Computed values

Calculations on S₃Sn₄Te (space group Amm2, #38) (cell parameters taken from Pb₄S₃Te) with HSE06 hybrid DFT yield a calculated minimum direct energy gap of 0.303 eV.
Calculations on Au₃Al₅ intermetallic (space group Pmmm, #47) with MS-PBEl yield a DOS within ~0.2 eV of E_F of 0.335 states/eV per atom.
With WC, we obtain for Zr2AuAl3 (space group R-3m) a formation enthalpy of -0.6 eV atom⁻¹.
With rev-vdW-DF2, we obtain for ClF (space group P21/c) a calculated electronic band gap of 1.8 eV.
Calculations on PtNi₅Si₆ (platinum nickel silicide) (space group Pmm2, #25) with HSE06 hybrid DFT yield a DOS within ~0.4 eV of E_F of 0.208 states/eV per atom.
With HSE06 hybrid DFT, we obtain for Mo₂IrO₆ (molybdenum iridium oxide) (space group P-3m1, #164) (remark: not the ground state) a lowest Γ-point phonon frequency excluding acoustic modes (imaginary reported as negative) of 154.8 cm⁻¹.
With HSE06 hybrid DFT, we obtain for Ca₃OSi (space group Imma, #74) (+2% strain applied along the [100] axis) a maximum distance from Si to its first-shell neighbors of 3.556 Å and a ⟨ε_⊥⟩ of -0.327 %.
With WC, we obtain for Hf₄MoWPb₂ intermetallic (space group P4/mmm, #123) a DOS within ~0.2 eV of E_F of 0.512 states/eV per atom.